First-principles data

compound & space group & case & theory & result \\
\hline
MgY$_{2}$Au & - & slab cut parallel to the (110) plane, about 8 Å thick, with Pd for the outermost Au & PBEsol & average nearest-neighbour interatomic distance 2.995 Å; thickness between the outermost atoms 5.175 Å; nearest-neighbor distance between a substituted site and the rest of the film 2.833 Å \\
monoclinic Ba$_{3}$Au$_{4}$Cu$_{2}$ (010) surface & C2/m & 6.9 Å film & r2SCAN & average nearest-neighbour interatomic distance 2.793 Å; z$_{max}$ − z$_{min}$ of the slab's atomic positions 4.543 Å; minimum nearest-neighbour distance 2.518 Å \\
tetragonal YbNi$_{4}$P$_{2}$ (001) surface & P4$_{2}$/mnm & 8.8 Å film & r2SCAN & average nearest-neighbour interatomic distance 2.303 Å; z$_{max}$ − z$_{min}$ of the slab's atomic positions 7.472 Å; minimum nearest-neighbour distance 2.172 Å \\
orthorhombic MoReS$_{3}$Te & Pmn2$_{1}$ & 2D slab, 2 layers & r2SCAN+D3(BJ) & average nearest-neighbour interatomic distance 2.444 Å; thickness between the outermost atoms 9.781 Å; average spacing between neighboring layers 6.383 Å \\
rhombohedral nickel trifluoride (11$\bar{2}$0) surface & R$\bar{3}$ & 4.8 Å film & PBEsol & average nearest-neighbour interatomic distance 1.774 Å; z$_{max}$ − z$_{min}$ of the slab's atomic positions 4.437 Å; minimum nearest-neighbour distance 1.716 Å \\
Hf2CoSi2 & C2/m & (010) surface, 3.8 Å film & r2SCAN & average nearest-neighbour interatomic distance 2.415 Å; z$_{max}$ − z$_{min}$ of the slab's atomic positions 2.589 Å; minimum nearest-neighbour distance 2.266 Å \\
monoclinic HfTiGe$_{4}$ (110) surface & C2/m & 5.9 Å film & PBEsol & average nearest-neighbour interatomic distance 2.532 Å; z$_{max}$ − z$_{min}$ of the slab's atomic positions 4.441 Å; minimum nearest-neighbour distance 2.475 Å \\
tetragonal Sc$_{2}$PdSi$_{2}$ (100) surface & P4/mbm & 6.3 Å film & r2SCAN & average nearest-neighbour interatomic distance 2.576 Å; z$_{max}$ − z$_{min}$ of the slab's atomic positions 5.203 Å; minimum nearest-neighbour distance 2.419 Å \\
Rb$_{2}$K$_{2}$BeAs$_{2}$ & - & slab cut parallel to the (11$\bar{2}$0) plane, about 8 Å thick (on the ordered crystal's own axes), with Fe for the outermost Be & PBEsol & average nearest-neighbour interatomic distance 2.833 Å; thickness between the outermost atoms 6.563 Å; nearest-neighbor distance between a substituted site and the rest of the film 2.267 Å \\
TaMn2Si & Fm-3m & (110) surface, 6.2 Å film & PBEsol & average nearest-neighbour interatomic distance 2.478 Å; z$_{max}$ − z$_{min}$ of the slab's atomic positions 4.213 Å; minimum nearest-neighbour distance 2.449 Å \\
orthorhombic AgBi$_{3}$O$_{4}$Br$_{2}$ (110) surface & Amm2 & 5.9 Å film & PBEsol & average nearest-neighbour interatomic distance 2.287 Å; z$_{max}$ − z$_{min}$ of the slab's atomic positions 5.036 Å; minimum nearest-neighbour distance 2.085 Å \\
tetragonal Sc$_{2}$Ti$_{2}$Sn$_{2}$N (001) surface & I4/mmm & 14.7 Å film & r2SCAN & average nearest-neighbour interatomic distance 2.384 Å; z$_{max}$ − z$_{min}$ of the slab's atomic positions 11.87 Å; minimum nearest-neighbour distance 2.087 Å \\